First-principles data

r2SCAN+rVV10 run on HfSiO4 in non-crystalline form, reaction Si-O + CH3OH → Si-OCH3 + H-O of one molecule with one Si-O bond, at one 1.62 Å bond picked for a low transition state, with the attacked Si bonded to 4 O, and the leaving O to 1 Si and 2 Hf at angles of 93° and 171° to the bond (remark: a learned potential made the glass; other bonds change too; the highest of 2 saddles; the attacked bond doesn't fully break; a higher saddle may lie on the way) finished: ZPE(TS) − ZPE(free gas) − ZPE(empty glass) = 0.01 eV
HISS run on N substituting for O, with H added, near the a-Al2O3/a-InGaZnO4 interface, 0.2 Å into the amorphous InGaZnO4 from interface 1 (remark: one site in one model; shallow levels aren't counted; the passivant doesn't stay bonded at the defect; includes a wider rearrangement of the stack; a more oxidized form may be more stable; its depth differs with its charge) finished: lowest-formation-energy charge state with the Fermi level at the valence band edge of amorphous InGaZnO4 = 6 e, defect charge state with the Fermi level at the conduction band edge of amorphous InGaZnO4 = 0.00 e
r2SCAN+rVV10 run on clean cobalt (0001) surface, reaction OMe* → H2C=O* + H* (ligand's decomposition on a metal; following MeOH → OMe* + H), 0.84 nm² cell finished: ZPE contribution to the activation energy = -0.18 eV, ZPE contribution to the reaction energy ΔE = -0.13 eV
PBEsol on HSE06 geometries run on alpha-Al2O3 (R-3c), cobalt in an interstitial position, charge 0, spin 1/2, about C1 symmetry, nucleus: Al with 5 O at 1.83 to 1.99 Å, 2.38 Å from the atom with the most spin (remark: this charge is never the stable one; the isotropic part lacks core polarization) finished: ²⁷Al Fermi contact coupling A_iso = -30.9 MHz, axial part b of the aluminum-27 hyperfine interaction (A∥ = A_iso + 2b) = -0.58 MHz